{"compound": "a-InGaZnO4 at a low density of 5.53 g/cm³", "system": "O atom (bonded to 1 In, 1 Ga and 1 Zn; to 2 In, 1 Ga and 1 Zn without the defect; 3.84 Å from the defect) at interstitial H (charge +1; as a hydroxyl; nearest metals Ga at 2.4 Å, In at 2.7 Å, Ga at 2.8 Å, Zn at 2.9 Å and Ga at 2.9 Å)", "method": "HSE06 on r²SCAN geometries", "remark": "such values missed their lab check; a learned potential made the glass", "quadrupole coupling C_Q of ¹⁷O [MHz]": 4.06}